DFT results

With PBEsol on r2SCAN geometries, we obtain for solute Cr atoms in cubic hafnium monocarbide (space group Fm$\bar{3}$m) (element-rich limits at μ$_i$ = μ$_i$(pure element) or where a vacancy formation energy reaches zero, other compounds neglected) (remark: the same calculation in r2SCAN missed its lab check; this route is in doubt) an equilibrium activation energy Q for diffusion via Hf vacancies in the Hf-rich limit, measured from its lowest-energy site of 11.98 eV and an equilibrium E$_a$ for Hf-vacancy-assisted diffusion from the ground-state site, C-rich of 10.77 eV.